HSE06 gives a Se_O center in monoclinic zirconium(IV) oxide (charge +3, spin 1/2, on the O site with 3 Zr at a mean 2.09 Å, about C1 symmetry, nucleus: Zr with 6 O at 2.03 to 2.33 Å and 1 Se at 2.98 Å, 2.98 Å from the atom with the most spin) (remark: this charge is never the stable one; the isotropic part is numerically unsure by about 3 MHz; the isotropic part lacks core polarization) a ⁹¹Zr isotropic hyperfine coupling constant of -7.79 MHz.